First-principles data

TaNO [C2/m], (100) surface, 6.2 Å film by DFT-PBEsol -> E$_{vac}$ − E$_{CBM}$ 5.1 eV
SrSnSe$_2$ [R$\bar{3}$m, No. 166], (11$\bar{2}$0)-oriented surface, 6.6 Å film by DFT-PBEsol -> E$_{vac}$ − E$_{CBM}$ 3.6 eV
α-cristobalite SiO$_2$ [P4$_3$2$_1$2, No. 96], (001)-oriented surface, 7.1 Å film by HSE06@PBE -> E$_{vac}$ − E$_{CBM}$ 4.1 eV; vs experiment: SiO2 (amorphous): electron affinity 0.9 eV (300 K, approximate)
BiSbSe$_2$Te, 2D sheet by DFT (r2SCAN) (remark: doubtful) -> E$_{vac}$ − E$_{CBM}$ 4.3 eV
HgSO$_4$ [Pmn2$_1$, No. 31], (100)-oriented surface, 6.6 Å film by HSEsol -> E$_{vac}$ − E$_{CBM}$ 5.3 eV
W$_2$MoS$_5$Se [Cm, No. 8], 2D sheet, 1 layer by PBE+D3(BJ) (remark: doubtful) -> E$_{vac}$ − E$_{CBM}$ 4.0 eV
GaAlS$_3$ [C2/m, No. 12], (001)-oriented surface, 13.5 Å film by DFT-PBEsol -> E$_{vac}$ − E$_{CBM}$ 5.2 eV
1T-PtSSe, 2D sheet, 1 layer by PBE+D3(BJ) (remark: doubtful) -> E$_{vac}$ − E$_{CBM}$ 4.8 eV
ordered InTe$_{0.5}$S$_{0.5}$, 2D sheet by DFT (r2SCAN) (remark: doubtful) -> E$_{vac}$ − E$_{CBM}$ 4.1 eV
γ-CuBr [F$\bar{4}$3m, No. 216], (110)-oriented surface, 10.1 Å film by DFT (LDA) -> E$_{vac}$ − E$_{CBM}$ 4.2 eV
NaC [I4$_1$/acd, No. 142], (110)-oriented surface, 7.1 Å film by DFT-PBEsol -> E$_{vac}$ − E$_{CBM}$ 1.6 eV
MgSn$_3$O$_4$ [Amm2, No. 38], 2D sheet, 2 layers by LAK (remark: doubtful) -> E$_{vac}$ − E$_{CBM}$ 3.5 eV
trigonal Te [P3121], (0001) surface, 6.0 Å film by PBE+D3(BJ) -> E$_{vac}$ − E$_{CBM}$ 4.9 eV; vs experiment: Te (P3121): electron affinity 4.44 eV (298 K)
B$_2$NP [R3m, No. 160], (11$\bar{2}$0)-oriented surface, 8.7 Å film by rVV10 -> E$_{vac}$ − E$_{CBM}$ 4.7 eV
Zn2SSe [Pmc21], (010) surface, 13.4 Å film by DFT-PBEsol -> E$_{vac}$ − E$_{CBM}$ 3.9 eV
ordered ZrSe$_{1.5}$S$_{0.5}$, 2D sheet by DFT-PBE -> E$_{vac}$ − E$_{CBM}$ 5.2 eV